Cu5 S2 Se1 (No. 139)
functional: r²SCAN+rVV10
hyperbolic bandwidth: 0.24 eV
avg. Im ε_inter for λ from 800 to 2500 nm: 4.1